Calculated properties

Pt4SnSe10 (No. 164), neutral Se on the Pt site (Se_Pt) (site 2 of 2), 45 atoms/cell by r²SCAN+D3(BJ) -> DOS near EF (about ±0.4 eV) 0.151 states/eV per atom
Al3CoRu2 (No. 123) by MS0 -> DOS near EF (about ±0.4 eV) 0.586 states/eV per atom
Sn2W2S7Se (No. 8), neutral S vacancy (V_S) (site 5 of 5), 36 atoms/cell by HSE03 -> DOS near EF (about ±0.4 eV) 0.204 states/eV per atom
Ag3YCa5 (No. 38) by DFT-HSE06 -> DOS near EF (about ±0.4 eV) 0.615 states/eV per atom
cubic perovskite FeSrO3 (No. 221), neutral O interstitial (O_i), 35 atoms/cell by DFT-HSE06 -> DOS near EF (about ±0.4 eV) 0.073 states/eV per atom, degree of spin polarisation around EF 99.87 %, net spin magnetization integrated over the cell 28 μ_B, max. atomic spin moment ms 3.678 μ_B
hexagonal Co3N, C replacing N (C_N), substituted fraction x = 1/6 by HSE12 (remark: doubtful: the cell isn't fully relaxed) -> DOS near EF (about ±0.4 eV) 0.065 states/eV per atom, degree of spin polarisation around EF -68.39 %, net spin magnetization integrated over the cell 37.01 μ_B, max. atomic spin moment ms 2.401 μ_B
Ni2PtCoSi5 (No. 156), Zn replacing Si (Zn_Si) (site 5 of 5), substituted fraction x = 1/20 by r²SCAN+SOC -> DOS near EF (about ±0.4 eV) 0.362 states/eV per atom
AlCu5P (No. 123), neutral Al vacancy (V_Al), 28 atoms/cell by DFT (LDA) -> DOS near EF (about ±0.4 eV) 0.314 states/eV per atom
Ru2B3 (No. 194), Se replacing B (Se_B) (6-fold site), substituted fraction x = 1/24 by DFT-r2SCAN -> DOS near EF (about ±0.4 eV) 0.289 states/eV per atom
AlTiN (No. 119) by r²SCAN+rVV10 -> DOS near EF (about ±0.4 eV) 0.539 states/eV per atom
CoV3 (No. 223), Sb replacing Co (Sb_Co), substituted fraction x = 1/8 by DFT-r2SCAN -> DOS near EF (about ±0.4 eV) 1.030 states/eV per atom
Mo3NbTa4 (No. 47), neutral Nb vacancy (V_Nb), 32 atoms/cell by DFT (LDA) -> DOS near EF (about ±0.4 eV) 0.944 states/eV per atom